Relaxed structures from a DFT study of atomic H adsorbed on Mo(110) precovered with 1.7 PhMe per nm²

They can include metastable forms and reference structures, such as a clean host or a free molecule. Learned potentials proposed many of the starting structures, and made any amorphous part.

A slab (C21H25Mo100), relaxed in rev-vdW-DF2 with the first 50 atoms held:
146
Lattice="13.6343 0 0 -4.5448 12.8545 0 0 0 25" pbc="T T F"
Mo 0 0 6
Mo 2.727 0 6
Mo 5.454 0 6
Mo 8.181 0 6
Mo 10.907 0 6
Mo -0.909 2.571 6
Mo 1.818 2.571 6
Mo 4.545 2.571 6
Mo 7.272 2.571 6
Mo 9.998 2.571 6
Mo -1.818 5.142 6
Mo 0.909 5.142 6
Mo 3.636 5.142 6
Mo 6.363 5.142 6
Mo 9.089 5.142 6
Mo -2.727 7.713 6
Mo 0 7.713 6
Mo 2.727 7.713 6
Mo 5.454 7.713 6
Mo 8.181 7.713 6
Mo -3.636 10.284 6
Mo -0.909 10.284 6
Mo 1.818 10.284 6
Mo 4.545 10.284 6
Mo 7.272 10.284 6
Mo 0.909 1.286 8.226
Mo 3.636 1.286 8.226
Mo 6.363 1.286 8.226
Mo 9.089 1.286 8.226
Mo 11.816 1.286 8.226
Mo 0 3.856 8.226
Mo 2.727 3.856 8.226
Mo 5.454 3.856 8.226
Mo 8.181 3.856 8.226
Mo 10.907 3.856 8.226
Mo -0.909 6.427 8.226
Mo 1.818 6.427 8.226
Mo 4.545 6.427 8.226
Mo 7.272 6.427 8.226
Mo 9.999 6.427 8.226
Mo -1.818 8.998 8.226
Mo 0.909 8.998 8.226
Mo 3.636 8.998 8.226
Mo 6.363 8.998 8.226
Mo 9.089 8.998 8.226
Mo -2.727 11.569 8.226
Mo 0 11.569 8.226
Mo 2.727 11.569 8.226
Mo 5.454 11.569 8.226
Mo 8.181 11.569 8.226
Mo 2.727 0.001 10.427
Mo 4.546 2.579 10.436
Mo 10.001 2.563 10.444
Mo -1.806 5.147 10.434
Mo 6.366 5.154 10.437
Mo 2.724 7.703 10.448
Mo 8.18 7.702 10.443
Mo -3.631 10.278 10.432
Mo 3.635 12.845 10.441
Mo 5.441 0.003 10.47
Mo 10.891 0.008 10.451
Mo 13.625 0.011 10.476
Mo 1.827 2.547 10.454
Mo 7.276 2.57 10.475
Mo 12.715 2.589 10.451
Mo 0.93 5.122 10.471
Mo 3.654 5.139 10.451
Mo 9.106 5.135 10.476
Mo -0.017 7.724 10.462
Mo 5.448 7.712 10.473
Mo 10.889 7.711 10.458
Mo -0.914 10.303 10.459
Mo 1.827 10.283 10.458
Mo 4.558 10.283 10.466
Mo 7.284 10.275 10.459
Mo 6.381 1.231 12.588
Mo 0.905 1.315 12.566
Mo -0.013 3.869 12.581
Mo 8.138 3.89 12.584
Mo -0.899 6.419 12.572
Mo 4.528 6.435 12.593
Mo 7.285 6.429 12.581
Mo 10.027 6.423 12.581
Mo 1.822 6.459 12.581
Mo 0.942 8.985 12.589
Mo 3.657 9.003 12.642
Mo 6.379 8.963 12.587
Mo 0.022 11.524 12.588
Mo 5.475 11.525 12.606
Mo 2.704 11.573 12.605
Mo 8.159 11.571 12.575
Mo 3.637 1.311 12.671
Mo 9.1 1.291 12.695
Mo 11.848 1.265 12.741
Mo 10.903 3.846 12.704
Mo 5.449 3.855 12.681
Mo 9.123 9.007 12.699
Mo -2.712 11.563 12.652
Mo 2.701 3.88 12.752
Mo -1.791 8.978 12.75
H 3.989 10.671 13.75
C 5.169 2.029 14.623
C 9.296 2.996 14.591
C 9.363 10.822 14.618
C 2.72 2.33 14.803
C 11.745 2.82 14.824
C 4.217 4.312 14.819
C -1.804 10.626 14.77
C -2.977 11.465 14.828
C 10.33 0.768 14.885
C 3.854 1.444 14.857
H 6.02 1.368 14.891
C 11.651 1.368 14.924
C 9.147 1.57 14.886
C 5.372 3.456 14.859
H 8.411 3.616 14.856
C 10.577 3.671 14.872
C 2.849 3.789 14.921
C 10.408 8.593 14.867
C -1.882 9.167 14.924
C 9.218 9.396 14.88
H 8.475 11.438 14.877
H 1.752 1.925 15.136
H -0.851 11.067 15.104
H -0.953 3.261 15.188
H 4.348 5.343 15.175
H 10.321 7.566 15.232
H 5.701 12.582 15.218
H -2.925 12.437 15.324
H 3.768 0.475 15.353
H 12.455 0.83 15.432
H 8.239 1.185 15.352
H 6.27 3.804 15.371
H 8.312 9.015 15.356
H 0.847 4.226 15.641
H 9.737 5.536 15.558
H 1.939 5.623 15.629
H -0.82 7.401 15.61
H 0.169 8.872 15.562
H 11.514 5.424 15.732
C 1.888 4.537 15.817
C 10.572 4.858 15.802
C -0.841 8.488 15.786
H 2.126 4.359 16.884
H 10.443 4.531 16.852
H -1.046 8.663 16.86

A slab (C21H25Mo100), relaxed in rev-vdW-DF2 with the first 50 atoms held:
146
Lattice="13.6343 0 0 -4.5448 12.8545 0 0 0 25" pbc="T T F"
Mo 0 0 6
Mo 2.727 0 6
Mo 5.454 0 6
Mo 8.181 0 6
Mo 10.907 0 6
Mo -0.909 2.571 6
Mo 1.818 2.571 6
Mo 4.545 2.571 6
Mo 7.272 2.571 6
Mo 9.998 2.571 6
Mo -1.818 5.142 6
Mo 0.909 5.142 6
Mo 3.636 5.142 6
Mo 6.363 5.142 6
Mo 9.089 5.142 6
Mo -2.727 7.713 6
Mo 0 7.713 6
Mo 2.727 7.713 6
Mo 5.454 7.713 6
Mo 8.181 7.713 6
Mo -3.636 10.284 6
Mo -0.909 10.284 6
Mo 1.818 10.284 6
Mo 4.545 10.284 6
Mo 7.272 10.284 6
Mo 0.909 1.286 8.226
Mo 3.636 1.286 8.226
Mo 6.363 1.286 8.226
Mo 9.089 1.286 8.226
Mo 11.816 1.286 8.226
Mo 0 3.856 8.226
Mo 2.727 3.856 8.226
Mo 5.454 3.856 8.226
Mo 8.181 3.856 8.226
Mo 10.907 3.856 8.226
Mo -0.909 6.427 8.226
Mo 1.818 6.427 8.226
Mo 4.545 6.427 8.226
Mo 7.272 6.427 8.226
Mo 9.999 6.427 8.226
Mo -1.818 8.998 8.226
Mo 0.909 8.998 8.226
Mo 3.636 8.998 8.226
Mo 6.363 8.998 8.226
Mo 9.089 8.998 8.226
Mo -2.727 11.569 8.226
Mo 0 11.569 8.226
Mo 2.727 11.569 8.226
Mo 5.454 11.569 8.226
Mo 8.181 11.569 8.226
Mo 10.905 0.005 10.44
Mo 4.545 2.57 10.45
Mo 9.99 2.573 10.447
Mo 6.359 5.142 10.446
Mo 11.811 5.14 10.44
Mo 0.004 7.725 10.442
Mo 2.726 7.712 10.45
Mo -3.635 10.281 10.436
Mo 4.54 10.284 10.443
Mo -1.812 12.853 10.442
Mo 5.451 -0.001 10.457
Mo 1.836 2.561 10.45
Mo 7.267 2.573 10.461
Mo 12.723 2.567 10.462
Mo 3.633 5.142 10.459
Mo 9.102 5.137 10.454
Mo 0.897 5.154 10.458
Mo -2.709 7.711 10.464
Mo 5.441 7.721 10.456
Mo 8.19 7.708 10.464
Mo -0.936 10.293 10.467
Mo 1.814 10.28 10.462
Mo 7.257 10.299 10.465
Mo -4.531 12.842 10.466
Mo 3.65 12.844 10.455
Mo 0.869 8.98 12.543
Mo 8.179 11.567 12.541
Mo 0.891 1.299 12.646
Mo 6.428 1.317 12.577
Mo 9.12 1.309 12.552
Mo 11.812 1.273 12.567
Mo 0.047 3.83 12.594
Mo 2.722 3.895 12.566
Mo 5.442 3.884 12.613
Mo 8.167 3.856 12.607
Mo 1.826 6.422 12.582
Mo 4.564 6.396 12.568
Mo 7.237 6.43 12.581
Mo -1.838 8.972 12.573
Mo 9.078 9.015 12.563
Mo -0.002 11.568 12.639
Mo 2.725 11.59 12.639
Mo 3.645 1.304 12.703
Mo 10.895 3.879 12.689
Mo -0.912 6.413 12.681
Mo 9.963 6.437 12.749
Mo 3.623 8.978 12.712
Mo 6.367 8.992 12.656
Mo -2.74 11.564 12.747
Mo 5.457 11.573 12.738
H 6.706 2.968 13.761
C -1.092 4.691 14.588
C 1.319 0.183 14.765
C 2.189 1.353 14.787
H -0.207 4.062 14.847
C -2.1 6.925 14.812
C 5.113 8.956 14.791
C 5.955 10.149 14.774
C 3.095 10.385 14.772
C -1.247 11.558 14.786
C 3.939 11.577 14.767
C -0.376 12.729 14.772
C 3.61 1.195 14.922
C 11.252 4.058 14.873
C 10.092 4.893 14.914
C -0.897 6.124 14.858
C 10.206 6.336 14.938
C 3.686 9.081 14.931
C 5.375 11.472 14.947
C -2.681 11.701 14.958
H 0.297 0.323 15.133
H 1.766 2.3 15.133
H 5.559 8.023 15.148
H 6.978 10.035 15.147
H 2.062 10.493 15.116
H 3.491 12.509 15.127
H 0.656 12.604 15.114
H -2.002 7.966 15.151
H -0.82 10.621 15.16
H 11.222 3.068 15.334
H 9.149 4.46 15.265
H 4.203 1.983 15.387
H 1.212 6.08 15.365
H 9.414 6.915 15.418
H 3.122 8.286 15.418
H 10.235 0.641 15.633
H 0.424 7.666 15.604
H 7.158 12.491 15.63
C 0.277 6.576 15.69
H -3.102 9.708 15.693
H 9.129 10.793 15.679
C 6.073 12.48 15.825
C -3.42 10.748 15.863
H 0.124 6.331 16.76
H -3.239 10.995 16.926
H 5.917 12.247 16.896

A slab (C21H25Mo100), relaxed in rev-vdW-DF2 with the first 50 atoms held:
146
Lattice="13.6343 0 0 -4.5448 12.8545 0 0 0 25" pbc="T T F"
Mo 0 0 6
Mo 2.727 0 6
Mo 5.454 0 6
Mo 8.181 0 6
Mo 10.907 0 6
Mo -0.909 2.571 6
Mo 1.818 2.571 6
Mo 4.545 2.571 6
Mo 7.272 2.571 6
Mo 9.998 2.571 6
Mo -1.818 5.142 6
Mo 0.909 5.142 6
Mo 3.636 5.142 6
Mo 6.363 5.142 6
Mo 9.089 5.142 6
Mo -2.727 7.713 6
Mo 0 7.713 6
Mo 2.727 7.713 6
Mo 5.454 7.713 6
Mo 8.181 7.713 6
Mo -3.636 10.284 6
Mo -0.909 10.284 6
Mo 1.818 10.284 6
Mo 4.545 10.284 6
Mo 7.272 10.284 6
Mo 0.909 1.286 8.226
Mo 3.636 1.286 8.226
Mo 6.363 1.286 8.226
Mo 9.089 1.286 8.226
Mo 11.816 1.286 8.226
Mo 0 3.856 8.226
Mo 2.727 3.856 8.226
Mo 5.454 3.856 8.226
Mo 8.181 3.856 8.226
Mo 10.907 3.856 8.226
Mo -0.909 6.427 8.226
Mo 1.818 6.427 8.226
Mo 4.545 6.427 8.226
Mo 7.272 6.427 8.226
Mo 9.999 6.427 8.226
Mo -1.818 8.998 8.226
Mo 0.909 8.998 8.226
Mo 3.636 8.998 8.226
Mo 6.363 8.998 8.226
Mo 9.089 8.998 8.226
Mo -2.727 11.569 8.226
Mo 0 11.569 8.226
Mo 2.727 11.569 8.226
Mo 5.454 11.569 8.226
Mo 8.181 11.569 8.226
Mo 5.453 0.014 10.447
Mo 10.905 0.003 10.434
Mo 4.524 2.567 10.449
Mo 12.72 2.579 10.438
Mo 6.357 5.148 10.435
Mo 0.907 5.158 10.442
Mo 8.176 7.729 10.447
Mo 10.893 7.706 10.447
Mo -0.918 10.288 10.441
Mo 2.746 0 10.455
Mo 8.172 0.006 10.461
Mo 1.805 2.586 10.471
Mo 7.255 2.578 10.459
Mo 10.011 2.551 10.451
Mo -1.805 5.143 10.458
Mo 3.64 5.126 10.461
Mo 9.096 5.14 10.474
Mo -0.014 7.722 10.469
Mo 2.747 7.69 10.454
Mo 5.468 7.709 10.455
Mo -3.631 10.271 10.457
Mo 1.803 10.293 10.467
Mo 4.538 10.286 10.456
Mo 7.266 10.292 10.464
Mo -4.542 12.852 10.478
Mo 0.925 1.274 12.58
Mo 3.626 1.298 12.584
Mo 6.359 1.277 12.577
Mo 9.061 1.294 12.585
Mo 8.189 3.832 12.58
Mo 2.71 3.888 12.587
Mo -0.929 6.436 12.585
Mo 1.798 6.442 12.575
Mo 9.996 6.452 12.566
Mo 0.951 8.978 12.592
Mo 3.631 9.03 12.618
Mo 6.362 8.994 12.581
Mo 9.081 9.002 12.585
Mo 2.717 11.594 12.604
Mo 5.453 11.561 12.604
Mo 8.143 11.562 12.577
Mo 11.798 1.306 12.701
Mo -0.019 3.861 12.69
Mo 5.445 3.868 12.68
Mo 10.875 3.888 12.743
Mo 7.249 6.429 12.691
Mo -1.823 9.023 12.688
Mo -0.008 11.56 12.7
Mo 4.523 6.458 12.753
Mo -2.77 11.595 12.752
H 3.989 10.674 13.751
C -0.27 2.051 14.6
C 7.023 4.637 14.618
C -0.199 9.845 14.591
C 10.927 2.31 14.846
C 4.563 4.859 14.815
C 6.003 6.884 14.848
H 0.688 9.218 14.849
C -1.218 12.074 14.817
H 0.609 1.419 14.862
C 12.063 1.42 14.88
C -0.074 3.478 14.874
C 11.065 3.757 14.93
C 5.726 4.013 14.862
H 7.899 4.002 14.876
C -1.231 4.32 14.877
C 7.185 6.067 14.87
C 4.653 6.32 14.931
C -1.487 9.202 14.871
C -2.652 10.032 14.894
C -0.012 11.278 14.876
C -2.545 11.478 14.932
H 3.412 0.263 15.158
H 9.968 1.895 15.185
H 3.614 4.421 15.156
H -1.114 5.355 15.222
H 6.103 7.921 15.196
H 10.039 9.595 15.242
H 5.668 3.032 15.337
H 0.848 3.821 15.347
H -1.515 8.216 15.339
H 10.279 4.33 15.429
H 8.09 6.442 15.352
H -3.325 12.041 15.447
H 8.158 12.252 15.357
H 2.078 11.228 15.455
H 2.614 6.671 15.582
H 3.647 8.116 15.618
C 11.993 0.166 15.716
C 1.136 11.723 15.746
H 6.441 12.576 15.672
H 1.291 12.812 15.668
C 3.636 7.028 15.798
H 12.233 0.384 16.776
H 0.937 11.476 16.807
H 3.844 6.851 16.872

A slab (C21H25Mo100), relaxed in rev-vdW-DF2 with the first 50 atoms held:
146
Lattice="13.6343 0 0 -4.5448 12.8545 0 0 0 25" pbc="T T F"
Mo 0 0 6
Mo 2.727 0 6
Mo 5.454 0 6
Mo 8.181 0 6
Mo 10.907 0 6
Mo -0.909 2.571 6
Mo 1.818 2.571 6
Mo 4.545 2.571 6
Mo 7.272 2.571 6
Mo 9.998 2.571 6
Mo -1.818 5.142 6
Mo 0.909 5.142 6
Mo 3.636 5.142 6
Mo 6.363 5.142 6
Mo 9.089 5.142 6
Mo -2.727 7.713 6
Mo 0 7.713 6
Mo 2.727 7.713 6
Mo 5.454 7.713 6
Mo 8.181 7.713 6
Mo -3.636 10.284 6
Mo -0.909 10.284 6
Mo 1.818 10.284 6
Mo 4.545 10.284 6
Mo 7.272 10.284 6
Mo 0.909 1.286 8.226
Mo 3.636 1.286 8.226
Mo 6.363 1.286 8.226
Mo 9.089 1.286 8.226
Mo 11.816 1.286 8.226
Mo 0 3.856 8.226
Mo 2.727 3.856 8.226
Mo 5.454 3.856 8.226
Mo 8.181 3.856 8.226
Mo 10.907 3.856 8.226
Mo -0.909 6.427 8.226
Mo 1.818 6.427 8.226
Mo 4.545 6.427 8.226
Mo 7.272 6.427 8.226
Mo 9.999 6.427 8.226
Mo -1.818 8.998 8.226
Mo 0.909 8.998 8.226
Mo 3.636 8.998 8.226
Mo 6.363 8.998 8.226
Mo 9.089 8.998 8.226
Mo -2.727 11.569 8.226
Mo 0 11.569 8.226
Mo 2.727 11.569 8.226
Mo 5.454 11.569 8.226
Mo 8.181 11.569 8.226
Mo -0.899 2.578 10.439
Mo 4.536 2.573 10.442
Mo 3.653 5.138 10.448
Mo 9.09 5.126 10.444
Mo 6.368 5.152 10.45
Mo -2.721 7.705 10.435
Mo -0.902 10.284 10.437
Mo 4.544 10.27 10.449
Mo 7.252 10.287 10.448
Mo -1.828 12.848 10.445
Mo 6.369 12.852 10.445
Mo -0.009 0.023 10.466
Mo 5.446 0.007 10.463
Mo 1.828 2.551 10.467
Mo 7.257 2.578 10.458
Mo 10.014 2.562 10.476
Mo 0.909 5.143 10.476
Mo 11.803 5.143 10.453
Mo -0.018 7.724 10.451
Mo 2.731 7.71 10.456
Mo 5.458 7.71 10.465
Mo 8.187 7.703 10.462
Mo 1.821 10.283 10.462
Mo 9.992 10.29 10.475
Mo 3.653 12.849 10.455
Mo 6.406 1.239 12.612
Mo 0.903 1.294 12.586
Mo 9.03 1.307 12.602
Mo -0.017 3.851 12.559
Mo 8.191 3.861 12.579
Mo 10.927 3.851 12.587
Mo 1.837 6.439 12.564
Mo 4.533 6.434 12.599
Mo 7.274 6.426 12.575
Mo 0.925 9.006 12.615
Mo 3.653 8.983 12.602
Mo 6.374 8.982 12.595
Mo 9.071 9.019 12.581
Mo -2.702 11.582 12.568
Mo -0.024 11.578 12.564
Mo 2.685 11.562 12.607
Mo 3.64 1.309 12.698
Mo 11.796 1.27 12.708
Mo 5.446 3.851 12.682
Mo 10.025 6.425 12.676
Mo -1.806 8.989 12.691
Mo 5.471 11.558 12.673
Mo 8.222 11.552 12.746
Mo 2.707 3.872 12.753
Mo -0.888 6.416 12.753
H 2.382 9.883 13.752
C 10.194 0.439 14.585
C 5.262 2.122 14.59
C 10.281 8.325 14.599
C 12.635 0.234 14.844
H 9.3 1.059 14.841
C 4.268 4.371 14.814
C -0.915 8.062 14.845
C 11.478 1.1 14.878
C 3.971 1.496 14.888
H 6.143 1.487 14.853
C 2.82 2.341 14.926
C 5.466 3.558 14.855
C 2.939 3.783 14.941
C 11.237 6.058 14.907
C -1.062 6.617 14.944
C 10.08 6.896 14.861
C -2.052 8.95 14.876
H 9.402 8.959 14.858
C 6.649 11.051 14.87
C 7.976 11.639 14.931
C 5.479 11.868 14.863
H -0.058 0.658 15.214
H 4.366 5.412 15.155
H 0.047 8.475 15.178
H 6.551 10.008 15.198
H 3.937 0.507 15.349
H 1.876 1.917 15.282
H 11.119 5.034 15.268
H 9.153 6.56 15.331
H -2.674 10.999 15.272
H 4.545 11.496 15.289
H 7.574 3.502 15.365
H 2.15 4.369 15.418
H -0.265 6.042 15.421
H 10.642 2.974 15.541
H 8.762 11.09 15.453
H 6.792 5.088 15.616
H -0.959 10.662 15.609
H 12.422 2.876 15.689
C 6.641 3.999 15.693
C -1.973 10.235 15.662
C 11.484 2.304 15.787
H -2.222 10.065 16.728
H 11.373 1.998 16.845
H 6.483 3.746 16.759

A slab (C21H24Mo100), relaxed in rev-vdW-DF2 with the first 50 atoms held:
145
Lattice="13.6343 0 0 -4.5448 12.8545 0 0 0 25" pbc="T T F"
Mo 0 0 6
Mo 2.727 0 6
Mo 5.454 0 6
Mo 8.181 0 6
Mo 10.907 0 6
Mo -0.909 2.571 6
Mo 1.818 2.571 6
Mo 4.545 2.571 6
Mo 7.272 2.571 6
Mo 9.998 2.571 6
Mo -1.818 5.142 6
Mo 0.909 5.142 6
Mo 3.636 5.142 6
Mo 6.363 5.142 6
Mo 9.089 5.142 6
Mo -2.727 7.713 6
Mo 0 7.713 6
Mo 2.727 7.713 6
Mo 5.454 7.713 6
Mo 8.181 7.713 6
Mo -3.636 10.284 6
Mo -0.909 10.284 6
Mo 1.818 10.284 6
Mo 4.545 10.284 6
Mo 7.272 10.284 6
Mo 0.909 1.286 8.226
Mo 3.636 1.286 8.226
Mo 6.363 1.286 8.226
Mo 9.089 1.286 8.226
Mo 11.816 1.286 8.226
Mo 0 3.856 8.226
Mo 2.727 3.856 8.226
Mo 5.454 3.856 8.226
Mo 8.181 3.856 8.226
Mo 10.907 3.856 8.226
Mo -0.909 6.427 8.226
Mo 1.818 6.427 8.226
Mo 4.545 6.427 8.226
Mo 7.272 6.427 8.226
Mo 9.999 6.427 8.226
Mo -1.818 8.998 8.226
Mo 0.909 8.998 8.226
Mo 3.636 8.998 8.226
Mo 6.363 8.998 8.226
Mo 9.089 8.998 8.226
Mo -2.727 11.569 8.226
Mo 0 11.569 8.226
Mo 2.727 11.569 8.226
Mo 5.454 11.569 8.226
Mo 8.181 11.569 8.226
Mo 5.458 0.012 10.449
Mo 10.902 0.004 10.436
Mo 4.525 2.567 10.449
Mo 12.721 2.579 10.438
Mo 6.357 5.149 10.434
Mo 0.906 5.156 10.44
Mo 8.176 7.729 10.448
Mo 10.892 7.707 10.448
Mo -0.918 10.286 10.443
Mo 0.003 -0.001 10.479
Mo 2.747 -0.001 10.454
Mo 8.177 0.006 10.46
Mo 1.805 2.585 10.47
Mo 7.257 2.578 10.461
Mo 10.01 2.555 10.451
Mo -1.806 5.142 10.459
Mo 3.639 5.125 10.458
Mo 9.095 5.141 10.476
Mo -0.018 7.72 10.47
Mo 2.746 7.696 10.457
Mo 5.469 7.712 10.457
Mo -3.632 10.272 10.459
Mo 1.804 10.288 10.463
Mo 4.537 10.288 10.452
Mo 7.263 10.291 10.466
Mo 0.93 1.271 12.581
Mo 3.629 1.297 12.582
Mo 6.36 1.274 12.575
Mo 9.068 1.289 12.587
Mo 8.19 3.828 12.584
Mo 2.71 3.886 12.588
Mo -0.932 6.436 12.585
Mo 1.795 6.438 12.573
Mo 9.99 6.454 12.565
Mo 0.958 8.973 12.6
Mo 3.615 9.035 12.595
Mo 6.327 9.014 12.59
Mo 9.071 9.008 12.582
Mo 2.736 11.568 12.592
Mo 5.445 11.579 12.588
Mo 8.141 11.568 12.576
Mo 11.803 1.314 12.704
Mo -0.017 3.86 12.687
Mo 5.446 3.87 12.677
Mo 10.872 3.888 12.746
Mo 4.515 6.45 12.749
Mo 7.242 6.44 12.684
Mo -1.823 9.02 12.687
Mo -0.008 11.557 12.693
Mo -2.766 11.597 12.75
C -0.259 2.059 14.599
C 7.016 4.633 14.617
C -0.199 9.829 14.592
C 4.557 4.857 14.803
C 5.996 6.882 14.847
C -1.208 12.062 14.827
H 0.621 1.427 14.859
C 12.074 1.429 14.884
C 10.939 2.319 14.858
C -0.063 3.486 14.872
C 11.077 3.765 14.935
C 5.72 4.01 14.859
H 7.893 3.999 14.874
C -1.219 4.329 14.876
C 7.177 6.064 14.863
C 4.646 6.319 14.927
C -1.489 9.193 14.873
H 0.685 9.199 14.853
C -2.651 10.026 14.896
C -0.006 11.262 14.871
C -2.536 11.471 14.935
H 3.607 4.418 15.143
H 3.426 0.251 15.166
H 9.98 1.904 15.197
H -1.102 5.364 15.218
H 6.096 7.917 15.198
H 10.038 9.592 15.241
H 5.66 3.03 15.336
H 0.861 3.83 15.341
H 8.085 6.44 15.341
H -1.52 8.204 15.335
H 8.167 12.256 15.342
H 10.291 4.341 15.429
H 2.094 11.198 15.411
H -3.318 12.038 15.444
H 2.607 6.669 15.58
H 3.641 8.111 15.62
H 1.325 12.789 15.636
C 12.007 0.169 15.711
C 1.16 11.703 15.72
H 6.455 12.583 15.672
C 3.629 7.023 15.797
H 12.256 0.379 16.77
H 0.982 11.461 16.786
H 3.838 6.842 16.87
